First-principles data

Mn3CrO6 (R-3), at 600 K by r²SCAN+U → κL along a in a single 100 nm grain 3.0 W/m-K, intragrain lattice thermal conductivity along b for a grain size of 100 nm 3.0 W/m-K, single-grain lattice thermal conductivity κl (c axis, 100 nm grain) 2.8 W/m-K